First-principles data

Within r²SCAN+rVV10, the (22-1) surface of Na(H2S)(SeH) (C2/m) is found to have an ionization potential of 5.71 eV. GaInMn₈ (I4/mmm, tetragonal) was studied in r2SCAN, where its volume per atom equals 15.4 A^3/atom.